Simulation summary

α-Al2O3 [R-3c], Li on Al's site, charge -2, no free-carrier scattering, 1e20 defects/cm³, averaged over directions by HSE06 (partly with r²SCAN force constants) + T-matrix and Boltzmann transport (remark: the same calculation in r2SCAN missed its lab check on dopants that give free carriers; the defect's scattering is probably a little low) -> lattice thermal conductivity at 300 K (with only the defect's force-constant change) 31.4 W/(m K)
cubic BN, Zn on B's site, charge +1, 2 unpaired electrons, no free-carrier scattering, 1e20 defects/cm³ by HSE06 (partly with r²SCAN force constants) + T-matrix and Boltzmann transport (remark: the same calculation in r2SCAN missed its lab check on dopants that give free carriers; the defect's scattering is probably a little low; leaves out scattering by the defect's spin or reorientation; rough, as its spin state depends on the k-points) -> lattice thermal conductivity at 300 K (free paths limited by boundaries to 20 nm) 56.0 W/(m K), lattice thermal conductivity at 300 K (free paths limited by boundaries to 100 nm) 130 W/(m K), lattice thermal conductivity at 300 K (free paths limited by boundaries to 1000 nm) 214 W/(m K)
zinc-blende GeSi [F-43m], Hf on Si's site, ordered model, neutral, 1e20 defects/cm³ by PBEsol (partly with r²SCAN force constants) + T-matrix and Boltzmann transport (remark: the same calculation in r2SCAN missed its lab check; from a small supercell, whose images affect the defect strongly; the real, disordered material conducts heat much less well) -> lattice thermal conductivity at 300 K (free paths limited by boundaries to 20 nm) 6.45 W/(m K), lattice thermal conductivity at 300 K (free paths limited by boundaries to 100 nm) 11.4 W/(m K), lattice thermal conductivity at 300 K (free paths limited by boundaries to 1000 nm) 16.5 W/(m K)
rhombohedral zinc indium gallium oxide ZnInGaO4 [No. 160], Sc_{In} center, ordered model, charge q = 0, n_def = 1×10²⁰ cm⁻³ by PBEsol (partly with r²SCAN force constants) + T-matrix and Boltzmann transport (remark: the same calculation in r2SCAN missed its lab check; the real, disordered material conducts heat much less well) -> lattice thermal conductivity at 300 K (perpendicular to c) 24.1 W/(m K), lattice thermal conductivity at 300 K (along c) 17.9 W/(m K)